Calculated properties

A neutral vacant cesium site in CsCO₃ in No. 167 (simulation box of 40 atoms) was studied in DFT-PBEsol (remark: doubtful: the moment doesn't fit the electron count, so bands are partly filled on this k-mesh), where its total spin magnetic moment of the cell equals 3.284 Bohr magnetons and its maximum spin magnetic moment on a single atom equals 0.212 Bohr magnetons.

Cobalt on the magnesium site in trirutile-type Ta₂MgO₆ (site fraction 1/4) was studied in PBEsol+SOC, where its total spin magnetic moment of the cell equals 2.997 Bohr magnetons, its maximum spin magnetic moment on a single atom equals 2.559 Bohr magnetons and its largest single-atom μ_orb (magnitude) equals 0.203 Bohr magnetons.

Within DFT (LDA), cesium on the barium site (9-fold site) in Zr₃Ba₄O₁₀ in No. 139 (site fraction 1/8) is found to have a total spin magnetic moment of the cell of 1 Bohr magnetons and a maximum spin magnetic moment on a single atom of 0.244 Bohr magnetons.

Within DFT-PBEsol, Zn substituting for Al in GdAlO3 perovskite in Pnma (1 in 8) (remark: doubtful) is found to have a total spin magnetic moment of the cell of 56.99 Bohr magnetons.

Within r²SCAN+D4, lithium on the mercury site in Zn₃HgS₃Te in No. 8 (site fraction 1/4) (remark: doubtful) is found to have a total spin magnetic moment of the cell of 0.332 Bohr magnetons and a maximum spin magnetic moment on a single atom of 0.100 Bohr magnetons.

A neutral N vacancy in GaAl4NAs4 in Cm (50-atom cell) was studied in DFT-r2SCAN, where its total spin magnetic moment of the cell equals 1 Bohr magnetons and its maximum spin magnetic moment on a single atom equals 0.054 Bohr magnetons.

Silver on the gallium site in zinc-blende GaSb in No. 216 (with 12.5% silver) was studied in DFT (LDA), where its total spin magnetic moment of the cell equals 0.000 Bohr magnetons and its maximum spin magnetic moment on a single atom equals 0.000 Bohr magnetons.

Within DFT-r2SCAN, potassium on the barium site in RuBa₃NaO₆ in No. 167 (site fraction 1/12) (remark: not the ground state) is found to have a total spin magnetic moment of the cell of 11 Bohr magnetons and a maximum spin magnetic moment on a single atom of 1.637 Bohr magnetons.

Within rVV10, a neutral vacant sulfur site (site 4 of 6) in MoW₃S₆Te₂ in No. 156 (simulation box of 36 atoms) (remark: doubtful) is found to have a total spin magnetic moment of the cell of 0.188 Bohr magnetons and a maximum spin magnetic moment on a single atom of 0.040 Bohr magnetons.

A neutral Ac vacancy in Ac2O3 in P-3m1 (30-atom cell) was studied in r²SCAN+D3(BJ), where its total spin magnetic moment of the cell equals 3 Bohr magnetons and its maximum spin magnetic moment on a single atom equals 0.408 Bohr magnetons.

Within DFT-PBEsol, Si substituting for Al (site 1 of 2) in Al2TiO5 in Cmc21 (1 in 12) is found to have a total spin magnetic moment of the cell of 1 Bohr magnetons and a maximum spin magnetic moment on a single atom of 0.293 Bohr magnetons.

Within PBEsol+D3(BJ), a neutral vacant aluminum site (site 1 of 2) in Al₄Ga₃P₇ in No. 146 (simulation box of 28 atoms) (remark: doubtful: the moment doesn't fit the electron count, so bands are partly filled on this k-mesh) is found to have a total spin magnetic moment of the cell of 2.778 Bohr magnetons and a maximum spin magnetic moment on a single atom of 0.204 Bohr magnetons.